Computed values

rev-vdW-DF2 gives H₂ on δ-Ni₂Si(100) in the b < a < c setting, Ni-terminated, precovered with H (11.5 nm⁻²) (surface cell area 1.05 nm²) a d(H_ads–Ni_surf), shortest of 1.64 Å and an intramolecular H–H bond length of the adsorbed species of 0.84 Å.